According to PBEsol, a strontium substitutional on lanthanum (next to 3 As, 2 Bi and 1 Sb) in monoclinic La4As2SbBi in P2/m, #10 (1 in 16) has a density of states within about 0.4 eV of the Fermi energy of 0.357 states/eV per atom.
At the r2SCAN level, a neutral vacant silver site (next to 4 Ag, 4 Au and 4 Mg) in monoclinic Ag4Au3Mg2 in C2/m, #12 (36-atom cell) shows a density of states within about 0.4 eV of the Fermi energy of 0.274 states/eV per atom.
According to PBEsol, Ga substituting for Mo (6-fold site) in Mo3B2 in P4/mbm (1 in 18) has a density of states within about 0.4 eV of the Fermi energy of 0.496 states/eV per atom.
According to rMS-RPBEl, a neutral vacant indium site in cubic InCo4Mn in F-43m, #216 (24-atom cell) has a density of states within about 0.4 eV of the Fermi energy of 0.919 states/eV per atom, a spin polarization P close to the Fermi level of -58.83 % and a largest single-site spin moment (m_max) of 3.787 μ_B.
At the HSE06 level, a neutral vacant calcium site in orthorhombic AlAuCaSr in Amm2, #38 (24-atom cell) shows a density of states within about 0.4 eV of the Fermi energy of 0.603 states/eV per atom.
According to r²SCAN+SOC, rhombohedral ScY3Ca4Te8 in R-3m, #166 has a density of states within about 0.4 eV of the Fermi energy of 0.485 states/eV per atom.
According to HSE06, a neutral N interstitial in Sc3GeN2 in P63/mmc (36-atom cell) has a density of states within about 0.4 eV of the Fermi energy of 0.174 states/eV per atom.
According to HSE06, a neutral N interstitial in Ti4InSbN2 in P-6m2 (32-atom cell) has a density of states within about 0.4 eV of the Fermi energy of 0.404 states/eV per atom.
According to HSE12s, a neutral Al vacancy (next to 2 Al and 10 Ni) in Ni7Al3 in C2/m (30-atom cell) has a density of states within about 0.4 eV of the Fermi energy of 0.488 states/eV per atom.
At the PBEsol level, MgVGaO4 in Imma shows a density of states within about 0.4 eV of the Fermi energy of 0.367 states/eV per atom, a spin polarization P close to the Fermi level of 90.88 % and a largest single-site spin moment (m_max) of 1.548 μ_B.
According to HSE06, Ge substituting for P (next to 6 Nb) in Ta3Nb5As3P5 in P1 (1 in 10) has a density of states within about 0.4 eV of the Fermi energy of 0.187 states/eV per atom.
At the r²SCAN+SOC level, rhombohedral InBa3O in R-3m, #166 shows a density of states within about 0.4 eV of the Fermi energy of 0.741 states/eV per atom.
According to r2SCAN, rhombohedral BiRhS2 in R-3m, #166 has a density of states within about 0.4 eV of the Fermi energy of 0.192 states/eV per atom.
At the r²SCAN+rVV10 level, an aluminum substitutional on germanium (site 7 of 7) in monoclinic Ni3Pt5Ge7Si in Pm, #6 (1 in 21) shows a density of states within about 0.4 eV of the Fermi energy of 0.281 states/eV per atom.
According to r²SCAN+rVV10, monoclinic NbTiS4 in P2/m, #10 has a density of states within about 0.4 eV of the Fermi energy of 0.441 states/eV per atom.
According to TM, a neutral Zr vacancy (next to 2 C and 4 N) in Hf6Zr2CN7 in Pmmm (32-atom cell) has a density of states within about 0.4 eV of the Fermi energy of 0.241 states/eV per atom.